DFT results

transition-state theory on r2SCAN+rVV10 run on single Ru adatom on Pt(111) covered by one pseudomorphic Cu layer (remark: not checked against measurements; the search for paths was incomplete; the adatom is metastable, as it's lower once it enters or rearranges the surface; it's partly embedded in the top layer; functionals disagree on its spin; the added element's arrangement is assumed; the prefactor is assumed, and may be tenfold off; only a scale, as the barrier is under 3 kT) finished: rate per path of the adatom exchange mechanism with a surface-layer atom at 25 °C = 3.9e+11 s⁻¹, rate per path of the adatom exchange mechanism with a surface-layer atom at 100 °C = 6.1e+11 s⁻¹, rate per path of the adatom exchange mechanism with a surface-layer atom at 250 °C = 1e+12 s⁻¹, rate per path of the adatom exchange mechanism with a surface-layer atom at 400 °C = 1.4e+12 s⁻¹
HSE run on BN in F-43m, vacancy of B next to interstitial H, charge 0, spin 1, about C3v symmetry, nucleus: B with 4 N at 1.53 to 1.58 Å, 1.53 Å from the atom with the most spin, mean of 6 alike (remark: in a test radical the isotropic part was over 25% off the all-electron value) finished: principal ¹¹B hyperfine coupling constant of smallest magnitude = -4.38 MHz, intermediate-magnitude principal value of A(¹¹B) = -8.20 MHz, largest-magnitude principal value of the ¹¹B hyperfine tensor = -8.96 MHz, core contribution to A_iso(¹¹B) = 0.58 MHz
PBE0-D3(BJ) on r2SCAN+rVV10 geometries run on TiSi2O6 with an amorphous structure, one N2 molecule, at one cell's bottleneck, in a ring of 3 Ti, 3 Si and 6 O atoms, centred 2.08 Å from the nearest atom of the undisturbed glass, closest contact N to O 2.59 Å (remark: not checked against measurements; a learned potential made the glass) finished: permeation activation energy EP (maximum along the most favorable pathway through the glass, measured from the free gas) = 1.25 eV, bottleneck energy of the easiest diffusion path through the glass, relative to the most stable site = 1.56 eV
transition-state theory on r2SCAN+rVV10 run on (101) face of α-cristobalite (SiO2) bearing 4.9 single silanols (≡Si–OH) per square nanometre, reaction O-SiH2(NHtBu)* + H2O2 → O-SiH(NHtBu)(OH)* + H2O (oxidant's insertion; following O-H* + SiH2(NHtBu)2 → O-SiH2(NHtBu)* + tBuNH2; the grafted Si is bonded to one O of the surface), 1.63 nm² cell (remark: not checked against measurements) finished: log10 of the barrier-crossing rate in s⁻¹ per vacant site from the gas phase at 100 °C and 1 Torr = -3.8, log10 of the barrier-crossing rate in s⁻¹ per vacant site from the gas phase at 200 °C and 1 Torr = -2.8, log10 of the barrier-crossing rate in s⁻¹ per vacant site from the gas phase at 300 °C and 1 Torr = -2.1, log10 of the barrier-crossing rate in s⁻¹ per vacant site from the gas phase at 400 °C and 1 Torr = -1.6, common logarithm of the rate coefficient in s⁻¹ for reaction from the adsorbed state at T = 100 °C = -2.4, common logarithm of the rate coefficient in s⁻¹ for reaction from the adsorbed state at T = 200 °C = 0.6